Calculated properties

DFT (PBE) gives ordered Ge₀.₅Si₀.₅O₂ (space group P2₁) a minimum first-shell distance around O of 1.623 Å and a maximum first-shell O–neighbour separation r_max of 1.768 Å. DFT (PBEsol) gives Ti₃SiO₈ (space group C2/m) a minimum first-shell distance around O of 1.788 Å and a maximum first-shell O–neighbour separation r_max of 1.979 Å. DFT (PBEsol) gives tin dioxide (space group C2) a minimum first-shell distance around O of 1.939 Å and a maximum first-shell O–neighbour separation r_max of 1.968 Å. r2SCAN meta-GGA gives Li₄TiCO₆ (space group C2) a minimum first-shell distance around O of 1.270 Å and a maximum first-shell O–neighbour separation r_max of 1.931 Å. DFT (PBEsol) predicts that InGa₂AlO₆ (space group Cm) has a minimum first-shell distance around O of 1.827 Å and a maximum first-shell O–neighbour separation r_max of 2.149 Å. DFT (PBEsol) gives Ba₂ScNbO₆ (space group Pmm2) (-1.2% (010) biaxial strain) (remark: doubtful) a minimum first-shell distance around O of 1.896 Å. DFT (PBE) gives ZrOHCl (space group Pmm2) (+0.8% (001) biaxial strain) (remark: doubtful) a minimum first-shell distance around O of 0.990 Å and a maximum first-shell O–neighbour separation r_max of 0.990 Å. DFT (PBEsol) gives ordered Hf₀.₅Zr₀.₅O₂ (space group Pc) a minimum first-shell distance around O of 2.030 Å and a maximum first-shell O–neighbour separation r_max of 2.242 Å. DFT (PBEsol) predicts that Ti2TaNbO8 (space group Pm) has a minimum first-shell distance around O of 1.924 Å and a maximum first-shell O–neighbour separation r_max of 2.084 Å. DFT (PBE) gives Sr₄AgCuO₈ (space group C2/m) a minimum first-shell distance around O of 1.932 Å and a maximum first-shell O–neighbour separation r_max of 2.070 Å. DFT (PBEsol) predicts that Ca₂FeMoO₆ double perovskite (remark: doubtful) has a minimum first-shell distance around O of 1.912 Å and a maximum first-shell O–neighbour separation r_max of 1.938 Å. DFT (PBEsol) predicts that ordered Sn₀.₂₅Si₀.₇₅O₂ (space group C2) has a minimum first-shell distance around O of 1.618 Å and a maximum first-shell O–neighbour separation r_max of 1.635 Å. DFT (PBE) gives Li₂GaAlO₄ (space group C2/m) a minimum first-shell distance around O of 1.939 Å and a maximum first-shell O–neighbour separation r_max of 2.207 Å. DFT (PBEsol) gives clinoenstatite (magnesium metasilicate) (space group P2₁/c) a minimum first-shell distance around O of 1.597 Å and a maximum first-shell O–neighbour separation r_max of 1.690 Å. rev-vdW-DF2 gives Sn₂OF₂ (space group C2/m) a minimum first-shell distance around O of 2.079 Å and a maximum first-shell O–neighbour separation r_max of 2.126 Å. DFT (PBE) gives ferberite (FeWO4) (space group P2/c) a minimum first-shell distance around O of 1.827 Å and a maximum first-shell O–neighbour separation r_max of 2.133 Å.